DFT results

crystal & space group & method & result \\
\hline
orthorhombic PdCuNiSn & Pmn2$_1$ & DFT-LDA & lowest optical phonon at the zone centre (negative if imaginary) 96.05 cm⁻¹ \\
Lu2Ru2GeSi & Pmn21 & GGA-PBE & density of states within about 0.4 eV of the Fermi level 0.662 states/eV per atom \\